Calculated properties

* BaPt2Sb2 (space group C2/m), (110) surface, 19.1 Å film: DFT-HSE06 WF 3.85 eV
* Ca2Pt4AuSn3 (space group P-4m2), neutral Ca-on-Sn antisite (5-fold site), 30-atom cell: DFT-PBEsol density of states N(E) averaged over approximately E$_{F}$ ± 0.4 eV 0.406 states/eV per atom
* Cu$_{3}$SbTe$_{4}$ (space group I$\bar{4}$2m), neutral vacancy on the Cu sublattice (site 1 of 2), 40 atoms per supercell, pure elements as reference: DFT-PBEsol E$_{f}$ 0.34 eV
* Ba2ThAg2Se5 (space group C2/m), La_Ba center, sublattice concentration 1/6: DFT-PBEsol substitution energy 0.50 eV